DFT results

Q: What does PBE give for Rb2Mg2SbBi (space group P4mm) (-2% uniaxial strain along [001])?
A: The a-axis lattice constant is 4.986 angstrom, the c-axis lattice parameter is 8.562 angstrom, the crystal density is 4.293 g cm⁻³, the average nearest-neighbor distance is 3.244 angstrom, the shortest bond length from Sb to its first coordination sphere is 2.969 angstrom and the distance from Sb to its farthest first-shell neighbor is 2.969 angstrom.

Experiment gives unstrained CoSi2 (cubic, Fm-3m) a = 5.364 Å and a density of 5 g/cm³.
Task: estimate the PBEsol result for fluorite-type CoSi2 (space group Fm-3m) (uniaxial strain ∥ [111]: +0.5%).
Answer: a-axis lattice constant 5.317 angstrom, crystal density 5.087 g cm⁻³, average nearest-neighbor distance 2.301 angstrom, shortest bond length from Co to its first coordination sphere 2.301 angstrom, distance from Co to its farthest first-shell neighbor 2.306 angstrom and average strain perpendicular to the loading direction -0.139 %

Task: estimate the PBEsol result for WVC2 (space group Pmm2).
Answer: a-axis lattice constant 2.760 angstrom, lattice parameter b 2.854 angstrom, c-axis lattice parameter 4.934 angstrom, crystal density 11.06 g cm⁻³, average nearest-neighbor distance 2.140 angstrom and shortest bond length from C to its first coordination sphere 2.133 angstrom

Task: estimate the PBE result for Co3ZnSi5 (space group P3m1) (biaxial ε∥ = +3.6%, (0001) plane).
Answer: a-axis lattice constant 3.924 angstrom, c-axis lattice parameter 9.218 angstrom, crystal density 5.169 g cm⁻³, average nearest-neighbor distance 2.322 angstrom, shortest bond length from Zn to its first coordination sphere 2.411 angstrom and perpendicular strain ε⊥ along the (0001) normal -3.823 %